formula & symmetry & theory & resistivity times mean free path along worst axis [×10⁻¹⁶ Ω m²] & spin polarisation of current [%] \\
\hline
Fe3Co4 & R-3m & r2SCAN & 10.2 & 71 \\